DFT results

Crystal  Space group  Method  Result
monoclinic C6H5BrN2O  P2_1/c  r²SCAN+rVV10  hole effective mass at 25° from [101] 3.3 m0; effective hole mass mh parallel to [10−1] 3.8 m0; b-axis hole effective mass 7.5 m0
monoclinic CaFeO2Cl  C2/m  r²SCAN+U  b-axis hole effective mass 16 m0; mh at 3° to [100] 27 m0
monoclinic KCmW2O8  C2/c  r²SCAN  mh at 12° to [100] 15 m0; b-axis hole effective mass 18 m0; effective hole mass along a direction tilted 12° from the normal to the a–b plane 36 m0
Rb3(B12H12)At  R-3m  r²SCAN  valence-band hole effective mass within the ab plane 2.5 m0; hole mass parallel to the c-axis 2.4 m0
monoclinic Cs2LaCeS4  P2/m  r²SCAN+rVV10  b-axis hole effective mass 26 m0
C2H6N2O2  P21/c  r²SCAN+rVV10  hole effective mass at 7° from [10−1] 2.6 m0; b-axis hole effective mass 4.6 m0; hole effective mass at 13° from [101] 8.4 m0
monoclinic SbOCl  C2/m  r²SCAN+rVV10  mh at 2° to [100] 0.62 m0; b-axis hole effective mass 1.1 m0; effective hole mass along a direction tilted 2° from the normal to the a–b plane 18 m0
C4H10N8O6  P-1  r²SCAN+rVV10  mh at 10° to [100] 7.5 m0; effective mass of holes at 19° to the ac-plane normal 7.9 m0; hole band mass in a direction inclined at 20° to [001] 14 m0
orthorhombic Ba4In2O7  Cmcm  r²SCAN+rVV10  effective mass of holes in the a direction 1.8 m0; hole mass parallel to the c-axis 2.1 m0
monoclinic Na2BiSbS4  P2/m  r²SCAN  b-axis hole effective mass 1.0 m0; mh at 9° to [100] 1.1 m0; effective hole mass along a direction tilted 9° from the normal to the a–b plane 2.6 m0
ScSi4B18C  C2/m  r²SCAN  effective hole mass mh parallel to [101] 0.48 m0; b-axis hole effective mass 1.0 m0; hole band mass in a direction inclined at 22° to [001] 1.6 m0
hexagonal Ca3SbBO3  P6_3/mmc  r²SCAN  valence-band hole effective mass within the ab plane 1.4 m0; hole mass parallel to the c-axis 2.4 m0
trigonal TlHgRhF6  P312  r²SCAN  valence-band hole effective mass within the ab plane 4.5 m0; hole mass parallel to the c-axis 3.5 m0
rhombohedral NiF3  R-3  r²SCAN+U  valence-band hole effective mass within the ab plane 8.3 m0; hole mass parallel to the c-axis 6.0 m0
trigonal Cs2CeScSe4  P-3m1  r²SCAN+rVV10  valence-band hole effective mass within the ab plane 18 m0
monoclinic Ca2GeAs2  P2_1/c  r²SCAN  effective hole mass along a direction tilted 4° from the normal to the a–b plane 0.96 m0; mh at 4° to [100] 2.1 m0; b-axis hole effective mass 3.3 m0
CdVCl4  C2/m  r²SCAN+U+rVV10  b-axis hole effective mass 14 m0; hole band mass in a direction inclined at 5° to [001] 18 m0; hole effective mass at 5 degrees from the direction perpendicular to the bc plane 47 m0
HgAlTeI  P3m1  r²SCAN+rVV10  valence-band hole effective mass within the ab plane 1.3 m0
rhombohedral Rb2KPu3O12  R-3m  r²SCAN  valence-band hole effective mass within the ab plane 5.2 m0; hole mass parallel to the c-axis 5.4 m0
triclinic MgFeF6  P-1  r²SCAN+U  hole effective mass at 7° from [1−11] 9.9 m0; hole effective mass at 11° from [10−1] 35 m0
CsMnTiS3  P-1  r²SCAN  mh at 14° to [100] 4.8 m0; effective hole mass along a direction tilted 14° from the normal to the a–b plane 5.7 m0
monoclinic BiCuSnSe3  P2_1/m  r²SCAN+rVV10  b-axis hole effective mass 0.15 m0; hole effective mass at 3 degrees from the direction perpendicular to the bc plane 0.93 m0; hole band mass in a direction inclined at 3° to [001] 3.6 m0
fergusonite NdNbO4  -  r²SCAN  effective hole mass along a direction tilted 2° from the normal to the a–b plane 1.4 m0; mh at 2° to [100] 2.0 m0; b-axis hole effective mass 8.0 m0
rhombohedral LaInSe2  R-3m  r²SCAN+rVV10  valence-band hole effective mass within the ab plane 0.42 m0; hole mass parallel to the c-axis 0.21 m0